First-principles data

transition-state theory on rev-vdW-DF2//r²SCAN+rVV10 predicts that the reaction Mo(NMe2)4 → C8H23MoN4* + H* (by C-H scission; Mo(NMe2)4 = tetrakis(dimethylamido)molybdenum) at a full inhibitor layer of aniline (bound by aniline → C6H6N* + ½ H2; 2.6 per nm²), less one molecule per cell, on bare Mo(110) (1.54 nm² cell, gas at 10 Pa) (remark: not checked against measurements; its electronic state is in doubt; with estimated vibrations) has a log10 of the rate constant of the reaction from the adsorbed state in s⁻¹ (250 °C) of 4.9.